First-principles data

HSE06 on r2SCAN geometries (VASP) run on GaAs in F-43m, Sn on Ga's site at the extrinsic stacking fault on (111), charge +1, relative to its site in the bulk on the polar fault's lower-energy side (remark: not checked against measurements; uncertain by about 0.005 eV from the potential step across the fault) finished: site energy (1.2 Å from the fault's middle towards the anion face, in cubic stacking) = -0.011 eV, site energy (2.0 Å from the fault's middle towards the cation face, in hexagonal stacking) = -0.026 eV
HSE06-D3(BJ)//r2SCAN+rVV10 run on amorphous InGaZnO4 surface bearing 6.9 OH groups per nm², inhibitor layer of (dimethylamino)trimethylsilane (bound by SiMe3(NMe2) + H* → SiC3H9* + C2H7N), lateral cell area: 1.16 nm² (remark: r2SCAN+rVV10 missed its lab check on layers' densities and losses; one patch of a glass that a learned potential made; the slab has a lower form) finished: reaction energy per added molecule (from 0 to 0.9 per nm²) = -1.12 eV, reaction energy per added molecule (from 0.9 to 1.7 per nm²) = -1.06 eV, reaction energy per added molecule (from 1.7 to 2.6 per nm²) = -1.09 eV, reaction energy per added molecule (from 2.6 to 3.4 per nm²) = -0.62 eV, reaction energy per added molecule (from 3.4 to 4.3 per nm²) = 0.69 eV
GGA-PBEsol run on HfO2 in the tetragonal P42/nmc structure with Gd replacing 6.25% of the cations, charge-balanced by vacancies on 1.56% of the O sites, lattice-matched to the polar phase's (001) plane under +3% biaxial strain, own minimum-energy orientation, cation disorder from a single Hf30Gd2O63 SQS (remark: not checked against measurements; the tetragonal cell is distorted, and is tetragonal only on average; 4f levels left out) finished: computed band gap (counting any defect levels) = 4.49 eV
GGA-PBEsol run on antipolar o-HfO2 (Pbca), epitaxially strained to the (011) plane of the polar phase at 0% biaxial strain, in its own lowest-energy orientation (remark: not checked against measurements) finished: shortest edge of the pseudocubic cell = 4.991 Å, middle edge of the pseudocubic cell = 5.047 Å, longest edge of the pseudocubic cell = 5.228 Å
r2SCAN+rVV10 run on bare (110) face of tungsten, reaction C2H5O* → C2H4 + OH* at a full inhibitor layer of ethanol (bound by EtOH → C2H5O* + ½ H2; 6.7 per nm²), lateral cell area: 1.48 nm² finished: length of the new H-O bond in the product = 0.97 Å
transition-state theory on r2SCAN-D4//PBE0-D3(BJ) run on gas-phase reaction Si(NMe2)3(OtBu) → Si(NMe2)3(OH) + Me2C=CH2 (remark: not checked against measurements) finished: log10 of the high-pressure rate constant in s⁻¹ (200 °C) = -9.7, log10 of the high-pressure rate constant in s⁻¹ (300 °C) = -5.6, log10 of the high-pressure rate constant in s⁻¹ (400 °C) = -2.7
r2SCAN+SOC + Boltzmann transport with a constant mean free path run on SrGaGe in P63/mmc, r2SCAN structure (remark: not checked against measurements) finished: transverse orbital magnetoresistance Δρ/ρ (averaged over three axes, with field times mean free path at 100 T nm) = 1.6 %, transverse orbital magnetoresistance Δρ/ρ (averaged over three axes, with field times mean free path at 1000 T nm) = 41 %, longitudinal orbital magnetoresistance Δρ/ρ (averaged over three axes, with field times mean free path at 100 T nm) = 0.28 %, longitudinal orbital magnetoresistance Δρ/ρ (averaged over three axes, with field times mean free path at 1000 T nm) = 8.0 %
HSE06 run on polar Pca2₁ ZrO2 with cation-site fractions of 12.5% Y and 6.25% W, zero stress, single Zr26Y4W2O64 SQS, single domain, axis 1 ∥ long axis, axis 3 ∥ P (fluorite reference) (remark: not checked against measurements) finished: piezoelectric constant d33 = -2.3 pm/V, piezoelectric constant d31 = -7.7 pm/V, piezoelectric constant d32 = -2.2 pm/V, piezoelectric constant d15 = -6.7 pm/V, piezoelectric constant d24 = 5.8 pm/V, piezoelectric constant d33,f of a clamped film (along c) = -4.68 pm/V
r2SCAN-D4//ωB97X-D3(BJ) run on the gas-phase dissociative electron attachment e⁻ + Ti(MeCp)Cl3 → Ti(MeCp)Cl2⁻ + Cl (remark: not checked against measurements) finished: thermochemical threshold energy at 0 K = 2.58 eV
harmonic transition-state theory on optB88-vdW//rev-vdW-DF2 run on conversion of surface-bound MoF6 and AlH2 into surface-bound MoF5 and AlH2F on Mo(110) (remark: the same calculation in rev-vdW-DF2 missed its lab check on barriers; an adsorbed state has a lower form, perhaps behind a barrier; a lower path, on which other bonds change too, may exist; only an estimate, as no saddle converged) finished: log10 of the forward rate constant in s⁻¹ (200 °C, per site at unit coverages) = 10.0, log10 of the forward rate constant in s⁻¹ (300 °C, per site at unit coverages) = 10.4, log10 of the forward rate constant in s⁻¹ (400 °C, per site at unit coverages) = 10.6
RPBE ΔSCF on r2SCAN+rVV10 geometries run on Ru(0001) surface with a 1/4 ML p(2×2) oxygen adlayer in hcp hollow sites, Ru atom (bonded to 7 C, and to 3 Ru of the surface) of intact adsorbed tricarbonyl(1,3-cyclohexadiene)ruthenium, at a coverage of 0.99/nm² (remark: its lab check passed, but had no case like this; less sure for a transition metal in a compound) finished: core-level Ru 3d5/2 binding energy (from the Fermi level, calibrated to one measured line) = 280.68 eV, core-level Ru 3d5/2 binding-energy shift (relative to the substrate's own line) = 0.69 eV
ωB97X-D3(BJ) run on exchange reaction SiH2Cl2(g) + Zn(C2H5)2(g) → SiH2ClCH2CH3(g) + Zn(C2H5)Cl(g) finished: Si-C distance (new bond in the first product) = 1.86 Å, Si-C Mayer bond order (new bond in the first product) = 1.08, Hirshfeld charge on the Si in the first product = 0.34 e, Zn-Cl distance (new bond in the second product) = 2.11 Å, Zn-Cl Mayer bond order (new bond in the second product) = 1.02, Hirshfeld charge on the Zn in the second product = 0.50 e
HSE06 at r2SCAN's lattice run on monoclinic zirconia in P21/c, no. 14, hydrogen-vacancy pair (H_i–Va_Zr), charge -3, C1 symmetry, local vibrational mode: the 2nd highest of 2, a bend or wag of H across its bond to O (remark: the structure may be metastable in r2SCAN) finished: harmonic wavenumber = 978 cm-1
transition-state theory on HSE06-D3(BJ)//r2SCAN+rVV10 run on amorphous MoO3, OH coverage 4.1 nm⁻² (native MoOx model), reaction O-H* + Mo(cht)(CO)3 → O-Mo(CO)3(cht·H)* (Mo(cht)(CO)3 = tricarbonyl(cycloheptatriene)molybdenum), 10 Pa gas pressure, 1.46 nm² cell (remark: r2SCAN+rVV10 missed its lab check on sticking probabilities; an electron probably moves on adsorption; its electronic state is in doubt; one patch of a glass that a learned potential made; with estimated vibrations) finished: log10 of the rate constant of the reaction from the adsorbed state in s⁻¹ (250 °C) = -8.3
RPBE//rev-vdW-DF2 run on Pd2Zn in Pnma, no. 62 (remark: not checked against measurements; counts from a falsely ferromagnetic state of an element) finished: harmonic free energy of formation at 200 °C = -0.440 eV/atom, harmonic free energy of formation at 300 °C = -0.438 eV/atom, harmonic free energy of formation at 400 °C = -0.436 eV/atom
r²SCAN run on silicon (Si), carbon-gold pair (C_i–Au_Si), defect charge -2, Cs point symmetry finished: mean distance from C to 3 Si neighbours (for the defect's C, 64-site cell, one k-point) = 1.829 Å, net spin moment = 1 μB
HSE06 (relaxed in HSE06) run on interstitial Cl in amorphous In-Ga-O with an In/Ga atomic ratio of 1/5, site where it sits as a chloride ion in charge state -1, Cl bonded to two Ga atoms at 2.27 and 2.60 Å, E_F at the CBM, relative to ½Cl2 (remark: a learned potential made the glass; not checked against measurements; one site in one model) finished: formation energy (charge -1) = -0.20 eV
r²SCAN run on a-InGaZnO (In:Ga:Zn = 2:1:2), In atom (bonded to 5 O; 3.73 Å from the defect) at an O vacancy holding one H (charge -1; as H on metal; the missing O was bonded to 3 In and 1 Ga; nearest metals Ga at 1.6 Å, In at 2.2 Å, In at 2.4 Å, In at 2.5 Å and Ga at 3.4 Å) (remark: not checked against measurements; a learned potential made the glass; it may ionize in a larger cell; metals trap two of the electrons, and in HSE06 such forms are almost never as stable as charge +1; includes a lasting rearrangement of the glass; without the cell's charged background, about 0.2 eV higher per unit of positive charge; with the core hole its sign may differ) finished: initial-state In 1s binding-energy shift (relative to its element's mean in the defect-free film) = -0.09 eV, initial-state In 1s binding-energy shift (relative to the same atom without the defect) = -0.07 eV
ωB97M-V/SMD//B3LYP-D4 run on aqueous cleavage of the Si-N bond of Si(SiH3)(NH2)2-NHSiH3 (a cluster model of silicon-rich nitride) by OH⁻, microsolvated by 3 extra waters, 1 mol/L etchant, associative route (remark: this method missed its lab check) finished: electronic energy of the reactant complex relative to the separated reactants = -35.1 kJ/mol, electronic energy of the first transition state relative to the separated reactants (Si-O forms) = -25.8 kJ/mol, electronic energy of the intermediate relative to the separated reactants (adduct) = -62.1 kJ/mol, electronic energy of the second transition state relative to the separated reactants (Si-N breaks and H transfer) = -24.2 kJ/mol, electronic energy of the product complex relative to the separated reactants = -90.2 kJ/mol
optB88-vdW//r2SCAN+rVV10 run on amorphous Si3N4, surface groups: 4.3 NH2/nm² + 4.3 NH/nm², reaction N-H* + AlMe2(OiPr) → N-AlMe(OiPr)* + CH4 (AlMe2(OiPr) = isopropoxodimethylaluminium), lateral cell area: 1.16 nm² (remark: r2SCAN+rVV10 missed its lab check on barriers; its edge-sharing tetrahedra may be unusually reactive; one patch of a glass that a learned potential made; the slab has a lower form) finished: activation barrier (from the adsorbed state) = 1.28 eV, transition-state energy (relative to the separated reactants) = -0.71 eV
GGA-PBEsol run on PdBi in Cmc21, r2SCAN structure, axes b < a < c finished: mean Fermi velocity = 6.97 ×10⁵ m/s
HSE06 on r2SCAN+rVV10 geometries run on wurtzite Al0.67Sc0.33N with Gd on 8.33% of the cation sites, stress-free, one quasi-random Al28Sc16Gd4N48 cell, uniform polarization reversal through the layered hexagonal structure (remark: 4f levels left out) finished: computed band gap (at the transition state) = 2.26 eV
r2SCAN+rVV10//rev-vdW-DF2 run on CH3CH2CH2_ads → CH3CHCH2_ads + H_ads step on the Ru/Si-terminated surface of CsCl-type RuSi(110) (remark: not checked against measurements) finished: reaction energy (each species adsorbed separately) = -0.05 eV
PBE0-D3(BJ) run on gas-phase reaction SbH2F → SbH + HF (remark: not checked against measurements; the products need a change of spin) finished: activation enthalpy at 298 K (one step) = 217.9 kJ/mol, activation entropy at 298 K and 1 bar (one step) = 8 J/(mol K)